First-principles data

[r2SCAN-D4//ωB97X-D3(BJ)] the gas-phase dissociative ionization e⁻ + CrO2H(OiPr) → CrO2H + OiPr⁺ (rearranged) + 2 e⁻ (remark: not checked against measurements; the double hybrid and the other functionals disagree): 0 K thermochemical threshold energy = 9.62 eV
[LAK on r2SCAN geometries] amorphous In-Ga-Zn oxide (In:Ga:Zn = 1:1:4), Ga atom (neighbours O at 1.81, 1.82, 1.84 and 1.89 Å; nearest metal Zn at 2.79 Å; 4.6 Å from the defect) at an O vacancy (charge +1; the missing O was bonded to 1 In, 1 Ga and 1 Zn; nearest metals Ga at 1.7 Å, In at 2.1 Å, Zn at 2.4 Å, In at 3.5 Å and In at 3.5 Å) (remark: a learned potential made the glass; it may ionize in a larger cell; this form is never the stable one in HSE06): spin-up minus spin-down s-electron count in the atomic PAW sphere = 0.005 electrons, n_p↑ − n_p↓ within the atomic PAW sphere = 0.006 electrons, atomic d spin population ρ_d within the PAW radius = 0.002 electrons
[DD-PBE0 on HSE06 geometries] 4H-SiC, nearest-neighbor N_C–As_Si pair, 4H polytype, charge +1, spin 1/2, on the hexagonal site of C and the quasi-cubic site of Si, about Cs symmetry, nucleus: C with 4 Si at 1.86 to 1.90 Å, 4.67 Å from the atom with the most spin, mean of 2 alike: ¹³C Fermi contact term a = 14.7 MHz, dipolar ¹³C hyperfine coupling constant T (A∥ = a_iso + 2T) = 1.07 MHz, site spin magnetisation (Voronoi-cell integration) = 0.013 electrons
[r²SCAN] amorphous In-Zn mixed oxide with a molar In-to-Zn ratio of 1:3, O atom (bonded to 3 In and 1 Zn; to 3 In and 2 Zn without the defect; 2.98 Å from the defect) at interstitial H (charge -1; as H on metal; nearest metals Zn at 1.7 Å, Zn at 1.7 Å, Zn at 2.9 Å, In at 2.9 Å and Zn at 3.1 Å) (remark: such values missed their lab check; a learned potential made the glass; usually not the lowest form at this charge): ¹⁷O quadrupole coupling C_Q (eQV_zz/h) = 1.51 MHz, asymmetry parameter of the nuclear quadrupole interaction = 0.84